First-principles data

According to DFT-r2SCAN, Ag substituting for Sn (10-fold site) in Pt2Sn3 (P63/mmc) (16.7% Ag) has a unit-cell parameter a of 4.255 Å, a length of lattice vector c of 13.49 Å, an average distance from the impurity site to the 10 nearest atoms of 3.010 Å and a relative change in volume per atom of -2.011 %.
According to DFT-r2SCAN, the point defect Ru(Rh) (next to 8 Ti) in Ti3MoRh2 (P-3m1) (1-in-12 replacement) has a substitution energy of 0.21 eV.
According to DFT-HSE06, the neutral point defect Sc(In) in Sc2Au3In (P-3m1) (36-atom supercell) has an electronic density of states near the Fermi level (within about 0.4 eV) of 0.411 states/eV per atom.
According to DFT-r2SCAN, Ti3Mo5 (010) (C2/m) (11.2 Å slab) has a surface energy of 2.51 J/m².
At the DFT-PBEsol level, Cd4SnSe5 (100) (I4/mmm) (4.0 Å slab) shows an E_vac − E_VBM of 5.21 eV.
According to DFT-HSE06, Fe2Co3Ni2 (100) (C2/m) (3.8 Å slab) (remark: doubtful) has a vacuum work function of 3.86 eV.
At the DFT-r2SCAN level, Te substituting for Se (site 1 of 2) in Y4AsSe3 (Cmmm) (1 in 12) shows a unit-cell parameter a of 8.237 Å, a b-axis lattice constant of 11.62 Å, a length of lattice vector c of 4.097 Å, an average distance from the impurity site to the 6 nearest atoms of 3.064 Å and a relative change in volume per atom of 1.444 %.
According to DFT-HSE06, the point defect As(Te) (5-fold site) in Na2PtTe2 (Cmc21) (1-in-12 replacement) has a calculated highest occupied to lowest unoccupied eigenvalue gap of 0.608 eV, a total spin magnetic moment of the cell of 1 Bohr magnetons and a maximum local spin moment of 0.269 Bohr magnetons.
At the DFT-r2SCAN level, LaPd2Rh2Hg (Imm2) shows a calculated bandgap of 0.00 eV.
At the DFT-PBEsol level, SrCu3Ge2 (110) (C2/m) (11.6 Å slab) shows a surface energy of 1.17 J/m².
At the DFT-r2SCAN level, BaSF (100) (C2/m) (5.9 Å slab) shows an electron affinity of 1.10 eV.
According to BEEF-vdW, Ti3Pt2NiSi3 (100) (Imm2) (8.1 Å slab) (remark: doubtful: it includes the strain energy of another functional's geometry) has a surface energy of 2.15 J/m².
According to DFT-PBEsol, Tl2ZnSiTe4 (I-42m) has an E_f of -0.24 eV/atom.
According to DFT-r2SCAN, Pb substituting for Cu in Cu2ZnSiSe4 (Pmn21) (1 in 8) has a unit-cell parameter a of 7.734 Å, a b-axis lattice constant of 6.923 Å, a length of lattice vector c of 6.577 Å, an average distance from the impurity site to the 4 nearest atoms of 2.913 Å and a relative change in volume per atom of 4.154 %.
According to DFT-HSE06, Au substituting for Zn in Ag2ZnSiO4 (Pc) (1 in 4) has a calculated widest DOS gap near the Fermi level EF of 1.169 eV, a calculated highest occupied to lowest unoccupied eigenvalue gap of 1.169 eV, a total spin magnetic moment of the cell of 1 Bohr magnetons and a maximum local spin moment of 0.333 Bohr magnetons.
At the MACE-MPA-0 (machine-learned potential) level, NdCoSi3 (100) (I4mm) (6.1 Å slab) shows a surface energy of 1.35 J/m².